We ran HISS on a (001) slab of lanthanum gallium nitride (La2GaN3) in C2/c, no. 15 (11.9 Å film) and found that its calculated minimum direct band gap is 2.964 eV.
We ran r²SCAN on nickel replacing boron in Ca2BN2F in Pnma, no. 62 (1 in 8) and found that its total spin magnetic moment of the cell is 1 μB and its highest spin magnetic moment among all atomic sites is 0.582 μB.
We ran LDA on a neutral Hf vacancy (4-fold site) in ScHf2NbO8 in I-4 (24-atom cell, from the pure elements) (remark: doubtful: it includes the strain energy of another functional's geometry) and found that its formation enthalpy is 17.69 eV.
When As substituting for Se (next to 3 W) in TaW3S4Se4 in Pmm2 (1 in 8) is calculated with MS1 (remark: doubtful: it includes the strain energy of another functional's geometry), the energy of substitution is 1.60 eV.
When Mn substituting for V (14-fold site) in V8W in I4/mmm (1 in 24) is calculated with PBEsol, the energy of substitution is -0.60 eV.
We ran BEEF-vdW on ordered CdGe0.5Si0.5P2 in I-4, no. 82 and found that its cell volume per atom is 22.6 Å3/atom.
When yttrium scandium aluminum nitride (Y2Sc2AlN5) in C2/m, no. 12 is calculated with PBEsol, the E_f is -1.69 eV per atom.
When a neutral palladium-on-platinum antisite defect (site 1 of 2) in intermetallic Pt4Pd5In4 in P-1, no. 2 (26-atom cell, from the pure elements) is calculated with PBEsol, the formation enthalpy is -0.20 eV.
We ran SOGGA on ordered Zn0.625Cd0.375Te in P1, no. 1 (remark: doubtful: it includes the strain energy of another functional's geometry) and found that its E_f is -0.21 eV per atom.
We ran PBEsol on a (010) slab of ordered Ga0.8Al0.2As in Cm, no. 8 (6.0 Å film) and found that its calculated minimum direct band gap is 0.545 eV. In experiments on Ga0.8Al0.2As (alloy, F-43m), the band gap is 1.7 eV (film, host layers of quantum well solar cell).
We ran SOGGA on Pt2NiAgAl6 in P3m1 and found that its electronic density of states near the Fermi level (within about 0.2 eV) is 0.200 states/eV per atom.
We ran r2SCAN+SOC on a (10-11) slab of tungsten boride (WB2) in R-3m, no. 166 (12.3 Å film) and found that its electronic density of states near the Fermi level (within about 0.2 eV) is 0.248 states/eV per atom.
When the (100) surface of BaRh2Zn2 in I4/mmm (9.0 Å film) is calculated with PET-OMat-S (machine-learned potential), the surface formation energy is 0.90 J m-2.
We ran HSE06 on tungsten mercury thallium fluoride (WHg2TlF6) in Immm, no. 71 and found that its calculated energy band gap is 0.00 eV.
When intermetallic NbVMoAl in Ama2, no. 40 is calculated with LDA (remark: doubtful: it includes the strain energy of another functional's geometry), the E_f is -0.15 eV per atom.
When an atomically thin sheet of ordered MoS0.5Se0.5Te in Cm, no. 8 (3 layers) is calculated with SCAN+rVV10, the calculated minimum direct band gap is 1.056 eV.
When a neutral hydrogen interstitial defect in potassium niobium ruthenium oxide (K2NbRuO6) in Fm-3m, no. 225 (40-atom cell) is calculated with r²SCAN, the electronic density of states near the Fermi level (within about 0.4 eV) is 0.474 states/eV per atom.
When a (100) slab of intermetallic CoPt4Cu5 in P-1, no. 2 (8.5 Å film) is calculated with HSE06, the work function φ is 4.84 eV.
We ran PBEsol on intermetallic HfRhPdSn in F-43m, no. 216 and found that its electronic density of states near the Fermi level (within about 0.4 eV) is 0.576 states/eV per atom.
We ran HSE06 on a (11-20) slab of intermetallic Li4SrBi2 in R-3m, no. 166 (4.8 Å film) and found that its surface formation energy is 0.53 J m-2.
When a (010) slab of Y6CSe3S2 in C2/m, no. 12 (17.4 Å film) is calculated with LDA (remark: doubtful: it includes the strain energy of another functional's geometry), the surface formation energy is 1.16 J m-2.
When a neutral hydrogen interstitial defect in Cu2Cr3AsS8 in R-3m, no. 166 (28-atom cell) is calculated with LDA, the electronic density of states near the Fermi level (within about 0.4 eV) is 0.323 states/eV per atom, the spin polarisation of the electronic states near the Fermi level is 63.13 %, the total spin magnetic moment of the cell is 15.24 μB and the highest spin magnetic moment among all atomic sites is 2.981 μB.
We ran HISS on a (110) slab of intermetallic Zr2RuZn in P4/mmm, no. 123 (4.6 Å film) and found that its electronic density of states near the Fermi level (within about 0.2 eV) is 0.907 states/eV per atom.
When Sc3As2S in C2/m is calculated with r²SCAN, the cell volume per atom is 19.6 Å3/atom.
When chalcopyrite ZnSiN2 is calculated with evGW0@PBEsol, the calculated energy band gap is 4.68 eV.
When ordered Al0.25In0.25Ga0.5P0.25Sb0.75 in Pm, no. 6 is calculated with PBEsol, the calculated energy band gap is 0.00 eV.
We ran PBEsol on a (100) slab of intermetallic Pt8Ni in I4/mmm, no. 139 (4.1 Å film) and found that its work function φ is 5.30 eV.
We ran r2SCAN+rVV10 on indium zirconium selenide (In2ZrSe3) in P2_1/m, no. 11 and found that its average layer spacing d_avg is 10.28 Å.
When indium replacing aluminum (site 1 of 3) in ordered Ga0.625Al0.375As0.875Sb0.125 in Pm, no. 6 (1 in 6) is calculated with PBEsol+D3(BJ) (remark: doubtful: it includes the strain energy of another functional's geometry), the energy of substitution is 0.53 eV.
When a (10-10) slab of yttrium nickel aluminum germanide (Y3NiAl3Ge2) in P-62m, no. 189 (6.0 Å film) is calculated with r2SCAN+rVV10, the surface formation energy is 1.40 J m-2.
When a neutral Li interstitial in TaW2SnS8 in Imm2 (24-atom cell, from the pure elements) is calculated with LDA (remark: doubtful: it includes the strain energy of another functional's geometry), the formation enthalpy is -1.93 eV.
We ran HSEsol on a (010) slab of cesium rubidium thallium antimonide (CsRbTlSb) in Imm2, no. 44 (9.3 Å film) and found that its calculated energy band gap is 0.26 eV.